First-principles data

Formula	Space group	Case	Functional	Remark	Result	observed
HfMo₅CN₅	P3m1	-	PBEsol	-	cell volume per atom 10.1 Å3/atom	-
TiAlNb₅Ru₇	Amm2	+2% uniaxial strain parallel to [010]	PBE	-	cell length a 3.076 Å; unit-cell parameter b 4.508 Å; c 31.44 Å; density ρ 9.497 g/cc; ⟨dNN⟩ 2.663 Å; d_min(Nb–first shell) 2.629 Å	-
Ti4PtNi3Si4	Pm	-	vdW-DF-cx	doubtful: the average over energy may be far from the value at the Fermi level itself, and can even change the other way	DOS within ~0.4 eV of EF 0.512 states/eV per atom	-
SrHfO₃	Imma	-	PBE	-	density ρ 7.457 g/cc; ⟨dNN⟩ 2.181 Å; cell length a 5.839 Å; unit-cell parameter b 8.198 Å; c 5.845 Å; average of the 6 shortest interatomic distances from the Hf site 2.097 Å	SrHfO3 (perovskite): density = 7.74 g/cm³ (from unit-cell volume)
wurtzite GaN	P6₃mc	-	r2SCAN	-	calculated bandgap energy 2.35 eV	band gap = 3.42 eV (wurtzite, 300 K)
In₂GeSiO₇	Cm	-	SevenNet-0 (machine-learned potential)	without LO-TO splitting	highest phonon wavenumber at q = 0 (without LO–TO splitting) 1033 cm^-1	-
CdZnSe2	P-4m2	-	Stillinger-Weber (force field)	-	polycrystalline shear modulus in the Voigt-Reuss-Hill approximation 29.46 GPa; Hill-averaged Young's modulus 75.84 GPa; energy relative to the R3m phase -5.67 meV atom⁻¹; Poisson's ratio from the Hill-averaged bulk and shear moduli 0.287; longitudinal wave velocity of the polycrystalline aggregate 4.216 km/s; transverse acoustic velocity vT in polycrystalline form 2.304 km/s	-
LiCr₃Fe₂O₈	R3m	-	PBE+U	-	highest spin moment of any atom 4.280 Bohr magnetons	-
ordered Ga₀.₅Al₀.₅As	P3m1	-	PBE	-	polycrystalline shear modulus in the Voigt-Reuss-Hill approximation 38.91 GPa; Hill-averaged Young's modulus 96.92 GPa; energy relative to the Pmc21 phase -2.27 meV atom⁻¹	-
MgP2Mo2O10	P1	-	PBE	-	cell length a 5.341 Å; unit-cell parameter b 5.530 Å; c 7.311 Å; density ρ 3.819 g/cc; ⟨dNN⟩ 1.665 Å	-
SnSiGe2	R3m	-	PBEsol	-	heat of formation 0.08 eV/atom	-
HfSnSe₄	-	isolated sheet, isotropic in-plane strain of +0.5%	PBEsol	-	vacuum work function 5.83 eV	-